Calculated properties

near-interface Ga vacancy, Al2O3 on As-terminated (001) In0.5Ga0.5As, IF 1, upper As-terminated (001) In0.5Ga0.5As face against Al2O3, depth 5.4 Å in In0.5Ga0.5As, NN: 4 As; DFT-HSE06 (remark: one site in one model; one charge is only metastable; the defect moves or rebonds away from this site; not converged with the cell's size; this method missed its lab check; includes rebonding); vertical trap level above E_V of In0.5Ga0.5As, charge state 0 → +1 0.41 eV; relaxation energy after the vertical transition from charge 0 to +1 0.43 eV; offset ΔQ of the potential energy minima in the configuration coordinate diagram, +1/0 7.0 amu^½ Å